| Formula | Case | Functional | Remark | Energy difference from the polar Pca2_1 film, E − E_film(Pca2_1) [meV per formula unit] |
|---|---|---|---|---|
| m-HfO2 (P21/c) | film constrained in plane to the (011) net of the polar phase, biaxially strained by 0%, in its own energetically favored orientation | DFT (PBEsol) | not checked against measurements | 50.3 |